Computed values

According to r2SCAN, the (010) facet of IrCo₅ (space group No. 8) (7.6 Å slab) has a net magnetization of 1.71 μB per atom.

According to LDA, the (100) facet of Bi₂CuO₄ (space group No. 139) (3.9 Å slab) has a density of states within about 0.2 eV of the Fermi energy of 0.278 states/eV per atom.

At the SevenNet-l3i5 (machine-learned potential) level, CsAg₂BrCl₂ (space group No. 63) shows a transverse acoustic velocity vT in polycrystalline form of 1.018 km s⁻¹ and a Debye temperature ΘD from the average sound velocity of 103.8 K.

According to HSE12, the (111) facet of antifluorite K₂Po (19.1 Å slab) has a theoretical bandgap of 2.51 eV.

At the r2SCAN level, a N_P center in a sheet of CrPO₅ (sublattice concentration 1/4) shows a VBM depth below vacuum of 7.56 eV.

According to SOGGA, a Si_Sb center (site 1 of 2) in Pd₁₂InSb₃ (space group No. 123) (sublattice concentration 1/6) has a density of states within about 0.4 eV of the Fermi energy of 0.389 states/eV per atom.

According to PBEsol, a neutral Sc_Y center (site 2 of 2) in Y₂Sc₄O₉ (space group No. 8) (30-atom simulation cell, with respect to the elemental phases) has a ΔEf of 0.14 eV.

At the r2SCAN level, a Cd_Sb center (8-fold site) in YbMnSb₂ (space group No. 129) (sublattice concentration 1/16) shows an a of 4.311 angstrom, a c of 10.64 angstrom, an average distance from the impurity site to the 8 nearest atoms of 3.152 angstrom and a per-atom volume change ΔV/V0 of -0.213 %.